Calculated properties

[r²SCAN with HSE06 band edges] MoSi2 on Cd2SeTe(001) (remark: this method failed a lab check: a barrier's change between two contacts on one III–V crystal; this method failed a lab check: a barrier's change between two nitrides or other such compounds on Si or Ge): electron injection barrier = -0.141 eV, hole injection barrier = 1.24 eV
[r²SCAN+rVV10 with HSE06 band edges] F-43m AlAs(110) on Fm-3m Rb2Se(110): valence-band edge of the film above that of the substrate = 1.15 eV, conduction-band edge of the film above that of the substrate = 0.499 eV
[r²SCAN+rVV10] film of cubic CsF(100) on orthorhombic CsS(011): work per unit area to separate the interface into two free surfaces = 0.231 J/m2, minimum distance across the interface d_min = 3.04 Å, interface dipole (ID) = 0.0836 eV
[r²SCAN+rVV10 with HSE06 band edges] tetragonal MgF2(110)/tetragonal AgYTe2(100) heterostructure, lattice match 2: valence-band edge of the film above that of the substrate = -6.09 eV, conduction-band edge of the film above that of the substrate = 2.11 eV